Computed values

monoclinic (P21/c) HfO2 with Be on 3.12% of the cation sites and compensating vacancies on 1.56% of the O sites, clamped to the polar phase's (001) plane at 0% biaxial strain, in its own lowest orientation, one quasi-random Hf31BeO63 cell | HSE06 on r²SCAN+rVV10 geometries (remark: not checked against measurements) | calculated Eg (counting any defect levels) 5.34 eV
Ga-doped m-ZrO2 (P21/c), 6.25 cat% Ga, with 1.56% compensating O vacancies, polar-phase (001) in-plane lattice, ε∥ = 0%, this phase in its lowest-energy epitaxial orientation, single quasirandom Zr30Ga2O63 supercell | r2SCAN (remark: not checked against measurements) | calculated Eg (counting any defect levels) 4.13 eV
Gd-doped m-Hf0.5Zr0.5O2 (P21/c), 6.25 cat% Gd, with 1.56% compensating O vacancies, polar-phase (001) in-plane lattice, ε∥ = +3%, this phase in its lowest-energy epitaxial orientation, single quasirandom Hf15Zr15Gd2O63 supercell | PBEsol (remark: not checked against measurements; 4f levels left out) | calculated Eg (counting any defect levels) 3.76 eV
polar orthorhombic (Pca21) ZrO2 with Y on 12.5% of the cation sites and Mo on 6.25% of the cation sites, stress-free, one quasi-random Zr26Y4Mo2O64 cell | r²SCAN+rVV10 (remark: not checked against measurements) | calculated Eg (counting any defect levels) 2.15 eV